Compound; Case; Theory; Remark; Result
additional H atom in a-Ti35Al15N50; in one cell, at the most stable site, with nearby atoms Al 1.84, Ti 1.92, Ti 2.06 Å away; DFT (r2SCAN); a learned potential made the glass; "vibration frequency of the softest of the three hydrogen modes in a static host 647 1/cm; rigid-host ν_vib(H) for the middle of the three modes 1162 1/cm; H vib. freq. (highest of 3, fixed host) 1412 1/cm"
porous organosilicate glass (SiCOH) with two methyl groups to three Si (modelled as Si27C18O45H54); one H2O molecule, at one cell's lowest site, centred 2.43 Å from the nearest atom of the undisturbed glass, closest contact H to O 1.93 Å, at rest; r2SCAN+rVV10; the glass is a bond-switching model; "highest harmonic frequency of the guest (host atoms fixed) 3760 1/cm; 2nd highest harmonic normal-mode frequency of the gas species with the glass network fixed 3680 1/cm; 3rd largest harmonic wavenumber of the guest species with the host immobilized 1640 1/cm; 4th highest guest harmonic frequency in the frozen-host approximation 550 1/cm; 5th highest guest harmonic frequency in the frozen-host approximation 460 1/cm; 6th highest guest harmonic frequency in the frozen-host approximation 360 1/cm"
indium gallium oxide (amorphous, 1 In per 1 Ga); "O atom (bonded to 2 In and 1 Ga; to 3 In and 1 Ga without the defect; 2.12 Å from the defect) at an O vacancy (charge +2; the missing O was bonded to 2 In and 1 Ga; nearest metals In at 2.1 Å, In at 2.7 Å, Ga at 3.0 Å, Ga at 3.1 Å and Ga at 3.2 Å)"; HSE06 on r2SCAN geometries; "such values missed their lab check; a learned potential made the glass; includes a lasting rearrangement of the glass"; electric quadrupole coupling constant C_Q of the O-17 nucleus 4.98 MHz
anatase TiO2 with 1 Bi for Ti and 1 interstitial H in 8 formula units; lowest arrangement found, stress-free, space group P1, the ideal anatase cell's axes a ≤ b; DFT (LDA); "the same calculation in r2SCAN+rVV10 missed its lab check; the cell is polar, so this may be a frozen ferroelectric's response"; "soft-mode wavenumber along a 124 1/cm; frequency of the soft mode polarized along b 218 1/cm; c-axis soft-mode frequency 322 1/cm; soft-mode dielectric strength normalised to the sum over all polar phonons (E ∥ a) 0.15; b-axis soft-mode contribution normalized to the b-axis ionic dielectric constant 0.11; relative contribution of the soft mode to the lattice dielectric constant along c 0.16"